With r²SCAN+rVV10, we obtain for the band of the antisymmetric deformation of CH3 bonded to N (2 modes per cell) at the reacting site after the step O-H* + (O)2Hf(NEtMe)2* → (O)3Hf(NEtMe)* + HNEtMe (earlier: Hf(NEtMe)4 binds at O-H and loses NEtMe as HNEtMe, then the grafted group loses NEtMe as HNEtMe to another O-H) on amorphous SiO2 with 4.1 OH per nm² (1.5 nm² cell) (remark: such values missed their lab check in r2SCAN+rVV10; one small patch, and a learned potential made the glass; the product may have lower forms) an ω$_{harm}$ (lowest mode of the band) of 1470 cm^-1 and a harmonic wavenumber of the highest mode in the band of 1501 cm^-1.